DFT results

Br13Cd3Cs7 in I4/mcm was studied in hybrid DFT (HSE06), where its electronic permittivity equals 2.93, its refractive index equals 1.71, its birefringence equals 0.027, its reflectance below the gap equals 0.069 and its electronic polarisability equals 82.4 Å³ per formula unit.
B1 cesium bromide was studied in hybrid DFT (HSE06), where its electronic permittivity equals 2.47, its refractive index equals 1.57, its birefringence equals 0.000, its reflectance below the gap equals 0.049 and its electronic polarisability equals 7.40 Å³ per formula unit. Experimentally, CsBr (Pm-3m) has an electronic permittivity of 2.87 and a refractive index of 1.66.
Within hybrid DFT (HSE06), BaSrRu2O8 in R-3 is found to have an electronic permittivity of 3.44, a refractive index of 1.86, a birefringence of 0.081, a reflectance below the gap of 0.090 and an electronic polarisability of 20.9 Å³ per formula unit.
Within r2SCAN and r2SCAN+rVV10, CdSeTeZn in R3m is found to have an electronic permittivity of 7.12, an ionic permittivity of 2.99, a refractive index of 2.67, a birefringence of 0.004, a reflectance below the gap of 0.207 and an electronic polarisability of 18.1 Å³ per formula unit.